Computed values

Compound  Case  Method  Remark  Shortest nonbonded distance from adsorbate Si to surface F [Å]  Largest change in Si-H bond length on adsorption [Å]
SiH4 over fluorinated rutile TiO2(110) bearing F at 5.2 nm⁻² in terminal and 5.2 nm⁻² in bridging sites  undissociated, 0.87 molecules/nm²  r²SCAN+rVV10  the surface is metastable, as it has a lower form; at best metastable, as a reacted form is lower in r2SCAN+rVV10  3.08  0.002